Simulation summary

| Compound | Space group | System | Functional | Remark | Result |
|---|---|---|---|---|---|
| Pt2Si | I4/mmm | free-standing [100] nanowire (d = 0.77 nm), 12 atoms/cell, cell formula Pt8Si4 | r2SCAN | not checked against measurements | energy per atom relative to the bulk crystal at 0 K 0.987 eV per atom; excess energy normalized by the nominal surface area at 0 K 1.98 J/m^2 |
| RhSi | Pnma | isolated 0.46 nm thick (010) slab, number of atomic layers N = 3 | PBEsol on rescaled r²SCAN geometries | not checked against measurements | energy per atom relative to the bulk crystal at 0 K 0.776 eV per atom; excess energy normalized by the nominal surface area at 0 K 2.12 J/m^2 |
| Al3Zr | I4/mmm | free-standing 3.66 nm thick (001) film, D023 structure, 25 atomic layers, both faces Al-terminated and cut 2.14 Å above the next Al/Zr layer | PBEsol on rescaled r²SCAN geometries | not checked against measurements | E − E_bulk per atom (0 K, μ of excess atoms set to that of metallic Al) 0.084 eV per atom; nominal-area surface energy γ (0 K, excess atoms at the chemical potential of bulk Al metal) 1.43 J/m^2 |
| Ta2N | P-3m1 | isolated 0.44 nm thick (10-10) slab, 5-atomic-layer slab with two Ta-terminated surfaces, each cleaved 0.89 Å above the underlying Ta layer | r2SCAN | not checked against measurements | E − E_bulk per atom (0 K, μ of excess atoms set to that of metallic Ta) 1.058 eV per atom; nominal-area surface energy γ (0 K, excess atoms at the chemical potential of bulk Ta metal) 2.82 J/m^2 |
| Al3Hf | I4/mmm | free-standing [100] nanowire (d = 0.47 nm), D0₂₂ structure, 4 atoms per repeat, Al3Hf | RPBE on rescaled r²SCAN geometries | not checked against measurements | energy per atom relative to the bulk crystal at 0 K 1.672 eV per atom; excess energy normalized by the nominal surface area at 0 K 1.80 J/m^2 |
| OsAl | Pm-3m | free-standing [100] nanowire (d = 0.83 nm), 12 atoms/cell, cell formula Al6Os6 | r2SCAN | not checked against measurements; magnetic here, unlike the bulk, perhaps spuriously | energy per atom relative to the bulk crystal at 0 K 1.189 eV per atom; excess energy normalized by the nominal surface area at 0 K 2.93 J/m^2 |
| OsSi | Pm-3m | isolated 0.62 nm thick (110) slab, number of atomic layers N = 3 | r2SCAN | not checked against measurements | energy per atom relative to the bulk crystal at 0 K 0.494 eV per atom; excess energy normalized by the nominal surface area at 0 K 1.94 J/m^2 |
| AuAl2 | Fm-3m | isolated 0.85 nm thick (110) slab, number of atomic layers N = 4 | RPBE on rescaled r²SCAN geometries | not checked against measurements | energy per atom relative to the bulk crystal at 0 K 0.286 eV per atom; excess energy normalized by the nominal surface area at 0 K 1.05 J/m^2 |
| Ru2Al3 | I4/mmm | free-standing [110] nanowire (d = 0.77 nm), 15 atoms/cell, cell formula Al9Ru6 | PBEsol on rescaled r²SCAN geometries | not checked against measurements | energy per atom relative to the bulk crystal at 0 K 1.022 eV per atom; excess energy normalized by the nominal surface area at 0 K 2.34 J/m^2 |
| Re | P6_3/mmc | isolated 0.67 nm thick (0001) slab, number of atomic layers N = 3 | PBEsol on rescaled r²SCAN geometries | not checked against measurements | energy per atom relative to the bulk crystal at 0 K 0.875 eV per atom; excess energy normalized by the nominal surface area at 0 K 3.21 J/m^2 |
| TaSi2 | P6_222 | isolated 0.66 nm thick (0001) slab, number of atomic layers N = 3 | r2SCAN | not checked against measurements | energy per atom relative to the bulk crystal at 0 K 0.682 eV per atom; excess energy normalized by the nominal surface area at 0 K 2.48 J/m^2 |
| Pt2Al3 | P-3m1 | isolated 0.44 nm thick (10-10) slab, 4 atomic planes, top and bottom surfaces terminated by aluminum | r2SCAN | not checked against measurements | E − E_bulk per atom (0 K, μ of excess atoms set to that of metallic Al) 0.622 eV per atom; nominal-area surface energy γ (0 K, excess atoms at the chemical potential of bulk Al metal) 1.37 J/m^2 |
| Pd2Si | P-62m | free-standing 0.87 nm diameter [2-1-10] nanowire, 27 atoms per repeat, as Pd18Si9 | r2SCAN | not checked against measurements; partly reconstructed from the ideal cut | energy per atom relative to the bulk crystal at 0 K 0.691 eV per atom; excess energy normalized by the nominal surface area at 0 K 1.69 J/m^2 |
| Ta | Im-3m | free-standing 1.97 nm diameter [111] nanowire, 48 atoms per repeat | PBEsol on rescaled r²SCAN geometries | not checked against measurements | energy per atom relative to the bulk crystal at 0 K 0.619 eV per atom; excess energy normalized by the nominal surface area at 0 K 2.73 J/m^2 |
| Os2Al3 | I4/mmm | isolated 0.44 nm thick (110) slab, number of atomic layers N = 2 | r2SCAN | not checked against measurements | energy per atom relative to the bulk crystal at 0 K 0.905 eV per atom; excess energy normalized by the nominal surface area at 0 K 2.33 J/m^2 |
| Nb3Al | Pm-3n | isolated 1.76 nm thick (100) slab, 13-layer slab, Al/Nb-terminated on both sides | RPBE on rescaled r²SCAN geometries | not checked against measurements | E − E_bulk per atom (0 K, μ of excess atoms set to that of metallic Al) 0.217 eV per atom; nominal-area surface energy γ (0 K, excess atoms at the chemical potential of bulk Al metal) 1.70 J/m^2 |
| Al3Ir | P63/mmc | free-standing 0.77 nm thick (0001) film, 6 atomic layers, both faces Al-terminated and cut 1.32 Å above the next Al/Ir layer | r2SCAN | not checked against measurements; magnetic here, unlike the bulk, perhaps spuriously | energy per atom relative to the bulk crystal at 0 K 0.371 eV per atom; excess energy normalized by the nominal surface area at 0 K 1.50 J/m^2 |